First-principles data

At the DFT-PBE level, HfZrO4 [I41/a] (+3% biaxial (001) strain at constant perpendicular cell length) (remark: doubtful) shows a hole eff. mass (directional harmonic avg.) of 1.462 m0.

According to DFT-PBE, ilmenite-type ZnGeO3 [R-3] has a hole eff. mass (directional harmonic avg.) of 2.634 m0.

According to DFT-PBEsol, galena (PbS) [Fm-3m] has a hole eff. mass (directional harmonic avg.) of 0.124 m0. Measurements on PbS (Fm-3m) find a hole mass of 0.1 m_e (halite, density-of-states).

At the DFT-PBE level, Sc2GaAlO6 [R3] (remark: doubtful) shows a hole eff. mass (directional harmonic avg.) of 1.295 m0.

At the DFT (r2SCAN) level, TaNbO5 [Pm] ((001)-plane biaxial strain: +1.6%) (remark: doubtful) shows a hole eff. mass (directional harmonic avg.) of 2.182 m0.

According to PBEsol+D3(BJ), TeF4 [P212121] (+3% shear deformation between [001] and [010]) has a hole eff. mass (directional harmonic avg.) of 0.694 m0.

At the DFT-PBE level, Pb4SSe3 [Pmmm] (remark: doubtful) shows a hole eff. mass (directional harmonic avg.) of 0.127 m0.

According to PBEsol+D3(BJ), InGa3TeSe3 [P3m1] ((0001)-plane biaxial strain: -1.6%) has a hole eff. mass (directional harmonic avg.) of 0.203 m0.

At the DFT-PBE level, KLiTa2O6 [R32] shows a hole eff. mass (directional harmonic avg.) of 2.165 m0.

At the GFN1-xTB (tight binding) level, Mo2SSe3 [Pmn21] (remark: doubtful: it relaxed to a cell whose proportions differ from the given one's by over 8%) shows a hole eff. mass (directional harmonic avg.) of 1.443 m0.

At the DFT (LDA) level, Hf3ZrO8 [C2/m] ((001)-plane biaxial strain: -1%) shows a hole eff. mass (directional harmonic avg.) of 2.024 m0, an energy relative to the unstrained structure of 2.498 meV/atom and a mean in-plane normal stress in the tension-positive convention of -3.156 GPa.

At the DFT-PBE level, Pb2HfZrO6 [P4/mmm] (remark: doubtful) shows a hole eff. mass (directional harmonic avg.) of 1.696 m0.